First-principles data

Formula	System	Theory	Minimum Mg–Mg distance within the cluster [Å]	Shortest distance to a surface H atom [Å]	Q_Bader of the cluster [e]	net spin magnetization of the cluster by Hirshfeld partitioning [μB]	Adhesion energy of the cluster to the support, without cluster relaxation energy (positive = attractive) [eV]
Mg cluster of 2 atoms on the Si(111) surface, each top Si site bearing a single CH₃	most stable three-dimensional or standing geometry	r2SCAN+rVV10	3.53	3.59	0.05	0.0	0.13